We ran HISS on an O vacancy with added H near the interface of amorphous La2O3 on amorphous SiO2 (6.1 Å into the amorphous La2O3 from interface 1) (remark: one site in one model; a nearby site is lower; a lower state of another sort isn't counted; a lower structure may be missing; the passivant doesn't stay bonded at the defect; its depth differs with its charge; not checked against measurements) and found that its energy change on passivation, atoms exchanged with H2 molecules, Fermi level at midgap of amorphous La2O3 (negative if exothermic) is -1.59 eV.
We ran HSE06-D3(BJ)//r2SCAN+rVV10 with a ωB97M-V cluster correction on the reaction O-AlEt2* + N2H4 → O-AlEt(NHNH2)* + C2H6 (co-reactant's ligand exchange; following O-H* + AlEt3 → O-AlEt2* + C2H6; the grafted Al is bonded to one O and one OH of the surface) on (101)-oriented alpha-cristobalite SiO2 with a silanol number of 4.9 OH/nm2 (all single silanols) (lateral cell size 1.63 nm²) (remark: not checked against measurements; includes a rearrangement of the surface) and found that its E(pre-reaction complex) − E(surface) − E(gas-phase reactant) is -1.16 eV.
We ran r2SCAN+rVV10 on the reaction O-H* + HfCl4 → O-HfCl3* + HCl (first ligand exchange) on hydroxylated monoclinic HfO2(-111), with 2.3 terminal OH, 2.3 bridging OH and 2.3 H2O per nm² (lateral cell size 1.31 nm²) (remark: this method missed its lab check on barriers; a higher saddle may lie on the way; other bonds change too; the path ends above the lowest product, and the step's own rise may be far lower; the products lie above the transition state; the saddle covers only part of the step; the saddle may be that of another motion) and found that its overall ΔE‡ including the desorption step (greatest rise from any state to any that follows it) is 2.01 eV.
We ran r2SCAN+rVV10 on Ga/P co-substituted anatase TiO2 with 1 Ga and 1 P on the Ti sublattice per 16 f.u. (most stable arrangement identified, P1 cell fully relaxed at 0 GPa) (remark: not checked against measurements) and found that its smallest unit-cell parameter is 3.724 Å, its median cell edge length is 3.805 Å, its largest lattice constant is 9.626 Å, its unit-cell volume per formula unit (V/Z) is 34.10 Å³ and its maximum displacement from an ideal lattice site is 0.61 Å.
We ran ωB97X-D3(BJ) on the gas-phase reaction of Mo(CH2CHCHCH2)2 with CH4 giving the oxidative-addition product MoH(CH2CHCHCH2)2(CH3) and found that its Hirshfeld atomic charge on molybdenum in reactant 1 is 0.45 e, its length of the reacting C–H bond in the second reactant is 1.10 Å, its Mayer's bond order for the reacting carbon-hydrogen bond in the second-listed reactant is 1.00 and its carbon partial charge in reactant 2 (Hirshfeld scheme) is -0.17 e.
When Cu(cod) adsorbed on Al/Cu-terminated η2-CuAl(001) (axes b < c < a) (cod: 1,5-cyclooctadiene) is calculated with rev-vdW-DF2, the adsorbate net charge from Bader charge analysis is -1.09 e, the ΔΦ upon adsorption (1 adsorbate per 1.23 nm²) is -0.65 eV and the wavenumber of the stiffest harmonic adsorbate mode is 3039 cm⁻¹.
We ran r2SCAN+rVV10 on a w-GaN(0001) capacitor with MoO2-terminated SrMoO3(001) electrodes under short-circuit boundary conditions (8 cation layers thick, cubic perovskite SrMoO3 strained to match the film, single domain with abrupt interfaces) (remark: this method missed its lab check; a band edge is near the Fermi level in r2SCAN+rVV10, so carriers may spill into the film; includes any change in the interface's bonding) and found that its switching-induced shift of the electron injection barrier (P away from minus toward the electrode) is 1.20 eV and its effective charge-screening length l_eff is 0.042 Å.
We ran r2SCAN on r2SCAN+rVV10 geometries on a surface In atom (bonded to 3 As, and to Cl of the adsorbate; 0.3 Å below the adsorbate-free surface's top heavy atom) beside reacted Cl2 (split into Cl (on In) and Cl (on As)) on bare (110) face of In0.5Ga0.5As (coverage 0.69 × 10¹⁴ cm⁻²) (remark: the alloy is an ordered stand-in; other products may be lower) and found that its In Bader charge (ground state) is 1.00 e and its Bader charge on In in the core-hole state, including the charge of the hole is 1.13 e.
When perovskite (CaTiO3)_8 containing 1 substitutional Cd at Ca positions (stress-free, space group Pm, pseudocubic axes a ≤ b ≤ c) is calculated with DFT-PBEsol (remark: the same calculation in r2SCAN+rVV10 missed its lab check; the perovskite cell's tilts and polarity may come from its cation order; the cell is polar, so this may be a frozen ferroelectric's response), the soft-mode frequency along the a axis is 72 cm⁻¹, the b-axis soft-mode frequency is 91 cm⁻¹, the soft-mode frequency along the c axis is 106 cm⁻¹, the relative contribution of the soft mode to the lattice dielectric constant along a is 0.24, the soft-mode share of the b-axis lattice permittivity is 0.54 and the fractional soft-mode contribution to ε_ion along c is 0.30.
We ran B3LYP-D4/C-PCM on the third transition state in the aqueous cleavage of the Nb-N bond of NbO(OH)2-NHNbO(OH)2 (a cluster model of the oxidised surface of a nitride of Nb) by H3PO4 (3 further explicit waters, etchant at 1 mol/L, a path on which the metal first binds the new group; at this point: Nb-N breaks) and found that its r(Nb–N_leaving) is 2.996 Å and its imaginary frequency (absolute value) is 46 cm⁻¹.
We ran DFT-PBEsol on Ti5Si3 [P63/mcm] (Mn5Si3-type structure, in shear on (01-10) along [2-1-10], other stresses relaxed) and found that its true shear stress τ at γ = 21% is 18.3 GPa, its true shear stress τ at γ = 24.5% is 20.4 GPa, its true shear stress τ at γ = 28% is 21.6 GPa, its true shear stress τ at γ = 28.9% is 21.6 GPa, its true shear stress τ at γ = 29.3% is 21.6 GPa and its true shear stress τ at γ = 29.8% is 21.4 GPa.
We ran PBEsol on r2SCAN geometries on an extra Fe atom in amorphous Si3N4 (charge +2, Fermi level at mid-gap, mean over cells' lowest sites) (remark: not checked against measurements; a learned potential made the glass; the guest binds to a flaw of the glass in some cells) and found that its solution energy relative to bulk Fe is 2.43 eV and its solution energy relative to a free iron atom is -3.23 eV.
We ran RPBE ΔSCF on r2SCAN+rVV10 geometries on a W atom (in Cl4W; bonded to 4 Cl, and to 4 Pd of the surface) of the adsorbed product of the step WCl5 → WCl4* + Cl* on uncovered (111) face of palladium (coverage 0.95 × 10¹⁴ cm⁻²) (remark: its lab check passed, but had no case like this; its calibration, in a metal, may not carry over; the product may have lower forms; less sure for a transition metal in a compound) and found that its BE(W 4f7/2) relative to the Fermi edge with single-line experimental calibration is 32.62 eV.
When cyclo[CCH(O)CH2CH2CHCHCH2CH2]* + * → cyclo[CCH(O)CH2CH2CCHCH2CH2]* + H* over Rh(100) is calculated with harmonic transition-state theory on rev-vdW-DF2 (remark: this method missed its lab check on barriers), the log₁₀ of the forward rate constant kf (s⁻¹) at 200 °C is 11.6, the log₁₀ of the forward rate constant kf (s⁻¹) at 300 °C is 11.9, the log₁₀ of the forward rate constant kf (s⁻¹) at 400 °C is 12.1 and the log10 of the reverse rate constant in s⁻¹ at 300 °C, per site at unit coverages is 7.8.
We ran r2SCAN+rVV10 on the reaction NH2N(CH3)2(g) → NH2* + N(CH3)2* (dissociative adsorption; NH2 goes to the Ga rest atom and N(CH3)2 to the Ga adatom) at an adatom and the nearest rest atom (bare Ga and bare Ga) on clean GaN(0001)-2×2 with Ga adatoms (1.05 nm² cell) and found that its TS bond distance N-Ga, shorter of the two bonds formed in the reaction is 2.03 Å, its TS bond distance N-Ga, longer of the two bonds formed in the reaction is 2.08 Å, its d(N–N) at the TS (bond cleaved) is 1.83 Å and its lower bound on the imaginary vibrational wavenumber of the transition state is 858 cm⁻¹.
We ran DFT-HSE06 on substitutional Se on the O site in m-zirconia (O site with 4 Zr ligands, mean bond length 2.21 Å, net spin moment 0 μB when the charge is +4 and 1 μB when it is +3, metastable geometry at charge +3) (remark: it has rearranged away from the named sites; one charge is never the lowest (negative U); the carrier changes its orbital on the way; such barriers missed their lab check, and real ones can be far lower) and found that its activation barrier for capture of an electron at charge +4, Marcus model is 0.03 eV.
We ran rev-vdW-DF2 on r2SCAN+rVV10 geometries on the reaction Hf-O + NH3 → Hf-NH2 + H-O of one molecule with one Hf-O bond in amorphous HfAl2O5 (at one 3.89 Å bond picked for a low transition state, with the attacked Hf bonded to 6 O, and the leaving O to 1 Al and 2 Hf at angles of 64°, 67° and 134° to the bond) (remark: barely checked against measurements; a learned potential made the glass; other bonds change too; probably about 0.2 eV too low, to judge by coupled cluster on molecules; the search is unsure in glasses with a metal; the attacked bond doesn't fully break; a higher saddle may lie on the way) and found that its energy barrier relative to the most stable pre-reaction complex at the bond is 0.48 eV.
We ran DFT-HSE06 on Pd on In's site in bixbyite In2O3 [Ia-3] (charge 0, spin 1/2, on the In site with 6 O at a mean 2.18 Å, about Ci symmetry, nucleus: In with 6 O at 2.12 to 2.23 Å, 3.81 Å from the atom with the most spin, mean of 2 alike) and found that its e²Qq/h of ¹¹⁵In is -121 MHz, its quadrupole asymmetry parameter is 0.75 and its site spin magnetisation (Voronoi-cell integration) is 0.001 electrons.
We ran r2SCAN on HSE06 geometries on N on O's site next to N on O's site in hexagonal La2O3 [P-3m1] (charge +2, spin 1, on the O site with 6 La at a mean 2.73 Å and the O site with 4 La at a mean 2.39 Å, about Cs symmetry, nucleus: La with 6 O at 2.31 to 2.75 Å and 1 N at 2.70 Å, 2.7 Å from the atom with the most spin) and found that its site spin magnetisation (Voronoi-cell integration) is 0.032 electrons.
When the reaction Ru(dmbd)(CO)3* → Ru(CH3C(CH)C(CH2)CH3)(CO)3* + H* on Ru(10-15) precovered with 1.2 dmbd per nm² (1.69 nm² cell, dmbd: 2,3-dimethylbutadiene) is calculated with harmonic transition-state theory on r2SCAN+rVV10//rev-vdW-DF2 (remark: the same calculation in rev-vdW-DF2 missed its lab check on clean surfaces' barriers; an adsorbed state may be short-lived; may be too fast, as any rise to the separated fragments isn't counted), the log₁₀ of the forward rate constant kf (s⁻¹) at 200 °C is 8.0, the log₁₀ of the forward rate constant kf (s⁻¹) at 300 °C is 8.6 and the log₁₀ of the forward rate constant kf (s⁻¹) at 400 °C is 9.0.
We ran DFT-HSE06 on substitutional Al on the Y site paired with substitutional F on the O site in cubic yttrium oxide [Ia-3, #206] (lowest-energy configuration for each charge state) (remark: the supercell may bias an open shell's anisotropy; its two charges lie on unlike sites or axes; not checked against measurements) and found that its thermodynamic transition level ε(0/-1) relative to the valence band maximum at a hydrostatic volumetric strain of -1.5% is 5.269 eV, its charge transition level ε(0/-1) relative to the VBM at -2% biaxial strain in the (001) plane, most favorable defect orientation is 5.270 eV, its (0/-1) charge transition level above the VBM at -1% strain under uniaxial stress along [110], most favorable defect orientation is 5.090 eV and its (0/-1) charge transition level above the VBM at +1% strain under uniaxial stress along [110], most favorable defect orientation is 5.004 eV.
We ran rev-vdW-DF2 on Pt(CH3)2(CO)2 adsorbed on a PtSi(011) slab (axes b < a < c), Si-terminated and precovered with 15.8 Si per nm² (lateral cell area: 1.58 nm²) (remark: the surface itself rearranges; the search may have missed a lower arrangement of the layer) and found that its closest Pt(ads)–Si(surf) contact is 2.47 Å, its longest Pt–C bond in the adsorbed species is 2.12 Å and its carbon–oxygen bond length in the adsorbate is 1.15 Å.
When a single Os adatom on bare β-Si3N4(0001) is calculated with transition-state theory on rev-vdW-DF2 with r2SCAN+rVV10's prefactor (remark: the same calculation in r2SCAN+rVV10 missed its lab check on barriers; the surface is metastable, as it has a lower form), the jump rate per path along the easiest diffusion direction at 25 °C is 2.6e-37 s⁻¹, the jump rate per path along the easiest diffusion direction at 100 °C is 2.1e-27 s⁻¹, the jump rate per path along the easiest diffusion direction at 250 °C is 4.1e-16 s⁻¹ and the jump rate per path along the easiest diffusion direction at 400 °C is 7.4e-10 s⁻¹.
We ran DFT-r2SCAN on Zn in bcc Mo (lattice diffusion) (remark: this method missed its lab check) and found that its excess energy of Zn on a substitutional site over the most favorable Zn configuration there is 0.00 eV and its ΔE(Zn_Mo–V_Mo) vs. the lowest-energy Zn configuration there is 2.88 eV.